Mg$_{2}$Pd$_{3}$Zn$_{4}$(0 1 0) slab (C2/m), film 3.9 angstroms in thickness / MS-PBEl (remark: doubtful: it includes the strain energy of another functional's geometry) / surface energy: 1.1 J/m²
Mg$_{4}$SiGeO$_{8}$ (P3m1) / GGA-PBEsol / static dielectric constant: 8
Rh (elemental rhodium), thin film exposing the (0001) face, about 13 Å thick, with palladium in place of the outermost rhodium / GGA-PBEsol / mean distance to the nearest neighbour: 2.655 Å / height between the outermost atoms: 11.02 Å / distance from a replaced site to the nearest atom of the rest of the film: 2.731 Å
ScHf$_{3}$Al$_{8}$ (P3m1), neutral N interstitial (N$_{\mathrm{i}}$), 36-atom host supercell, chemical potentials taken from the elemental phases / TM (remark: doubtful: it includes the strain energy of another functional's geometry) / formation energy: -0.9 eV
Ni$_{5}$Zn$_{2}$As(1 0 0) slab (I4/mmm), film 5.4 angstroms in thickness / r²SCAN / surface energy: 1.8 J/m²
NbSiSe (P4/nmm), ultrathin sheet, thickness 1 layer / rVV10 / density of states within about 0.2 eV of the Fermi level: 0.425 states/eV per atom
Cs$_{5}$KBi$_{2}$ (P$\bar{6}$m2), Na on the K site (Na$_{\mathrm{K}}$), 1 out of 4 / r2SCAN+SOC (remark: doubtful: it includes the strain energy of another functional's geometry) / substitution energy: 0.2 eV
SrTeO$_{4}$ (strontium tellurate) (P2/c), (0 1 0) surface, film 6.0 angstroms in thickness / TASK / ionization potential: 5.6 eV
wolframite-type MgMoO4 (P2/c), Ag substituting for Mo, 1 in 4 / HSE06 (remark: doubtful: it includes the strain energy of another functional's geometry) / substitution energy: 13.2 eV
FePt$_{2}$Ni$_{9}$ (P4/mmm), Co on the Pt site (Co$_{\mathrm{Pt}}$), 1 out of 8 / r2SCAN+rVV10 (remark: doubtful: it includes the strain energy of another functional's geometry) / substitution energy: 0.4 eV
SrMg4Ge3 (P4/mmm), neutral Mg vacancy, 32-atom cell / r2SCAN+SOC / density of states within about 0.4 eV of the Fermi level: 0.201 states/eV per atom
Nb$_{2}$W$_{2}$S$_{7}$Se (P1) / HSE06+D3(BJ) / density of states within about 0.4 eV of the Fermi level: 0.339 states/eV per atom
BaLaAgS3 (P21/m), neutral S-on-Ag antisite, 24-atom cell / PBEsol+D3(BJ) (remark: doubtful: the moment doesn't fit the electron count, so bands are partly filled on this k-mesh) / calculated widest gap near the Fermi level: 1.036 eV / calculated gap between filled and empty levels: 0.000 eV
Ag$_{4}$Pt$_{5}$ (I4/mmm) / GGA-PBEsol / formation energy: 0.1 eV per atom
La$_{3}$Rh$_{2}$In$_{3}$(0 1 0) slab (C2/m), film 4.8 angstroms in thickness / PET-OMAD-S (machine-learned potential) / surface energy: 1.0 J/m²
Mg$_{4}$In$_{5}$Ga (P4/mmm) / PET-OMat-S (machine-learned potential) / volume: 23 Å³ per atom
HfTiSi(10$\bar{1}$0) slab (P$\bar{6}$2m), film 18.0 angstroms in thickness / WC / work function: 3.9 eV
Pd$_{4}$Ga$_{3}$Ge (R3), neutral Pd vacancy defect (v$_{\mathrm{Pd}}$) (next to 5 Ga, 2 Ge and 6 Pd), 32-atom host supercell, chemical potentials taken from the elemental phases / r²SCAN / formation energy: 1.5 eV
Hf$_{2}$Zr$_{2}$VSe$_{10}$ (C2/m) / r²SCAN / calculated band gap: 0.0 eV
Mg$_{14}$SiSb (P$\bar{6}$m2), neutral Mg vacancy defect (v$_{\mathrm{Mg}}$) (next to 12 Mg), 32-atom host supercell, chemical potentials taken from the elemental phases / GGA-PBEsol / formation energy: 0.9 eV
La5Ag4 (C2/m) / r2SCAN+D3(BJ)+SOC / density of states within about 0.2 eV of the Fermi level: 1.158 states/eV per atom
MgNiIn(0 1 0) slab (Pnma), film 6.4 angstroms in thickness / SevenNet-l3i5 (machine-learned potential) / surface energy: 0.7 J/m²
Cd5ZnTe6 (R3), Se substituting for Te (site 3 of 4), 1 in 12 / HSE06 (remark: doubtful) / calculated widest gap near the Fermi level: 1.585 eV
CoPt$_{2}$Ni(1 1 0) slab (P4/mmm), film 3.8 angstroms in thickness / GGA-PBEsol / surface energy: 2.5 J/m²